Computed values

the gas-phase ligand exchange MoF5 + BH3 → MoHF4 + BH2F by r²SCAN-D4//ωB97X-D3(BJ) (remark: not checked against measurements) → Δ$_r$H(298 K) -47.8 kJ mol⁻¹
gas-phase reaction Cu(iPr-amd) → Cu + iPr-amd, iPr-amd: N,N'-diisopropylacetamidinate by PBE0-D3(BJ) (remark: not checked against measurements) → Δ$_r$H(298 K) 247.6 kJ mol⁻¹, entropy change on reaction at a temperature of 298 K and a pressure of 1 bar 133 J/(mol K)
the gas-phase reaction HfCl4 + Si(OCH3)(OSiH3)3 → Hf(CH3O)Cl3 + SiCl(OSiH3)3, second reactant: a molecular model of a methoxy group; surface modeled: silica by CCSD(T)//ωB97X-D3(BJ) (remark: not checked against measurements) → Δ$_r$H(298 K) 12.8 kJ mol⁻¹
gas-phase reaction Hf(NiPr2)(OMe)3 → HfH(OMe)3 + iPrN=CMe2 by r²SCAN-D4//PBE0-D3(BJ) (remark: not checked against measurements) → ΔH$_{rxn}$ at 298 K 162.2 kJ mol⁻¹